DFT results

gas-phase reaction SiMe2Cl2 → SiMeCl2 + Me; PBE0-D3(BJ); reaction enthalpy for bond cleavage at 298 K: 377.0 kJ mol⁻¹; molar reaction entropy Δ_rS_m at 298 K and 1 bar: 170 J/(mol K)
gas-phase reaction WF6(CO) → WF6 + CO; CCSD(T)//PBE0-D3(BJ) (remark: a ligand is only loosely held); reaction enthalpy for bond cleavage at 298 K: 1.0 kJ mol⁻¹
gas-phase reaction Te(OiPr)2 → Te(OiPr) + OiPr; CCSD(T)//PBE0-D3(BJ) (remark: not checked against measurements); reaction enthalpy for bond cleavage at 298 K: 251.5 kJ mol⁻¹
gas-phase reaction ZnH(CF3) → Zn(CF3) + H; PBE0-D3(BJ); reaction enthalpy for bond cleavage at 298 K: 313.1 kJ mol⁻¹; molar reaction entropy Δ_rS_m at 298 K and 1 bar: 117 J/(mol K)
gas-phase reaction MoCpMe(CO)3 → MoMe(CO)3 + Cp; CCSD(T)//PBE0-D3(BJ) (remark: not checked against measurements); reaction enthalpy for bond cleavage at 298 K: 438.8 kJ mol⁻¹
gas-phase reaction SiF3I → SiF2I + F; ωB97M-V//PBE0-D3(BJ); reaction enthalpy for bond cleavage at 298 K: 653.3 kJ mol⁻¹; ΔGr at 298 K and 1 bar: 607 kJ mol⁻¹; ΔGr at 500 K and 1 bar: 575 kJ mol⁻¹; ΔGr at 700 K and 1 bar: 543 kJ mol⁻¹
the gas-phase reaction ZrCl3(Me-amd) → ZrCl3 + Me-amd, Me-amd: N,N'-dimethylacetamidinato; ωB97M-V//PBE0-D3(BJ) (remark: not checked against measurements; unsure, as CCSD(T) disagrees); reaction enthalpy for bond cleavage at 298 K: 456.3 kJ mol⁻¹; ΔGr at 298 K and 1 bar: 406 kJ mol⁻¹; ΔGr at 500 K and 1 bar: 370 kJ mol⁻¹; ΔGr at 700 K and 1 bar: 334 kJ mol⁻¹
gas-phase reaction Cu(nacnac)(C2H4) → Cu(nacnac) + C2H4, nacnac: N,N'-dimethyl-2,4-pentanediiminato; ωB97M-V//PBE0-D3(BJ) (remark: this method missed its lab check); reaction enthalpy for bond cleavage at 298 K: 126.5 kJ mol⁻¹; ΔGr at 298 K and 1 bar: 77 kJ mol⁻¹; ΔGr at 500 K and 1 bar: 42 kJ mol⁻¹; ΔGr at 700 K and 1 bar: 9 kJ mol⁻¹
gas-phase reaction BHF2 → BHF + F; r2SCAN-D4//PBE0-D3(BJ) (remark: not checked against measurements); reaction enthalpy for bond cleavage at 298 K: 705.0 kJ mol⁻¹
gas-phase reaction PH2(NCO) → PH2 + NCO; CCSD(T)//PBE0-D3(BJ) (remark: not checked against measurements); reaction enthalpy for bond cleavage at 298 K: 342.5 kJ mol⁻¹
the gas-phase reaction TaF4Br → TaF4 + Br; ωB97M-V//PBE0-D3(BJ); reaction enthalpy for bond cleavage at 298 K: 330.2 kJ mol⁻¹; ΔGr at 298 K and 1 bar: 290 kJ mol⁻¹; ΔGr at 500 K and 1 bar: 262 kJ mol⁻¹; ΔGr at 700 K and 1 bar: 234 kJ mol⁻¹
gas-phase reaction W(OH)5 → W(OH)4 + OH; CCSD(T)//PBE0-D3(BJ) (remark: not checked against measurements); reaction enthalpy for bond cleavage at 298 K: 395.3 kJ mol⁻¹